| formula | space group | method | formation energy [eV atom⁻¹] |
|---|---|---|---|
| ScBiS2 | C2/c | DFT-r2SCAN | -1.45 |